We ran HSE06@PBE on ordered ZnS0.6Te0.4 in C2 and found that its calculated smallest direct gap is 2.536 eV.